Computed values

Compound  Space group  System  Functional  Remark  Calculated band gap [eV]  experiment
AlPt5P  P4/mmm, No. 123  -  N12-SX  -  0.00  -
ordered CdS0.25Se0.75  P-43m, No. 215  -  r2SCAN meta-GGA  -  1.12  -
Ti2SbS  R3m, No. 160  -  optB86b-vdW  -  0.00  -
As2Se3  P-3m1, No. 164  +2.4% equibiaxial strain in (0001), other strain components zero  HSE06+D3  -  0.77  unstrained As2Se3 (amorphous): optical gap 1.73 eV (300 K, bulk glass)
AlGa2N2P  P3m1, No. 156  +2% equibiaxial strain in (11-20), other strain components zero  HSEsol  -  0.00  -
Ru2YMg2  I4/mmm, No. 139  -  PBEsol+DMFT  -  0.00  -
NaTe  P6_3/mmc, No. 194  -  DFT-LDA  -  0.00  -
Na3KSiCN4  Cm, No. 8  -  DD-r2SCANH  -  3.58  -
stannite ZnCu2SiTe4  I-42m, No. 121  -  PBEsol+U  -  0.44  band gap 1.47 eV (tetragonal)
CaSrRbO6I  R3, No. 146  -  r2SCAN+D4  -  3.42  -
TaCr2S6  C2/m  -  HSE06 hybrid DFT  -  0.00  -
MoTi5N6  P-3m1, No. 164  -  AM05  -  0.00  -
Co4NbTa3Ge4  P-43m, No. 215  -0.5% [110] uniaxial strain  DFT (PBEsol)  -  1.21  -
InBN2  P-4m2, No. 115  under uniaxial strain of +3% in the [001] direction, other dimensions fixed  DD-RSH-CAM  -  1.54  -
Ca2Ti2SnSiO10  C2  +0.75% biaxial strain in the (010) plane  HSE06 hybrid DFT  -  4.35  -
La2SeF2Cl2  R-3m, No. 166  -1.2% [1-100] uniaxial strain  r2SCAN+D4  -  3.02  -
stannite SnCdCu2Te4  -  -  HSE06 hybrid DFT  -  0.74  -
Ag3AsS4  Pmn2_1, No. 31  -  HSE06 hybrid DFT  -  1.65  -
Zn3CdO2S2  C2  +2% biaxial strain in the (001) plane  evGW@r2SCAN  -  2.50  -
Ru  Fm-3m, No. 225  -  WC  -  0.00  Ru (hexagonal, P63/mmc): band gap 0 eV (a metal, no gap)
RuNb2  P-3m1, No. 164  -  MS2  -  0.00  -
ordered PtTe0.5S1.5  P-3m1, No. 164  -  HSE06+D3(BJ)  doubtful: it relaxed to a cell whose proportions differ from the given one's by over 8%  0.00  -
La3Hf2ScGa6  Cmmm  -  HISS  -  0.00  -
Na2YScS4  P-3m1  -  HSE06 hybrid DFT  -  2.93  -
wurtz-stannite Cu2MgSiSe4  -  -1.2% [010] uniaxial strain  HSE06 hybrid DFT  -  2.14  -
WGe2  I4/mmm  +2% biaxial strain in the (001) plane  r2SCAN+rVV10  -  0.00  -
ZnTe  F-43m, No. 216  -  DD-r2SCANH  -  2.40  band gap 2.26 eV (cubic, 300 K)
Ni3CoFe8  C2/m, No. 12  -  HSE06 hybrid DFT  -  0.00  -
Sr2AlNbO6  Fm-3m  -0.5% biaxial strain in the (110) plane  DD-r2SCANH  -  5.47  -
ordered GaSe0.5S0.5  R3m, No. 160  -  HSE06+D3(BJ)  -  1.86  -
Ga2AlP3  Pmm2  -  DFT-LDA  -  1.48  -
Rh5Mg  P-62m, No. 189  -  HSEsol  -  0.00  -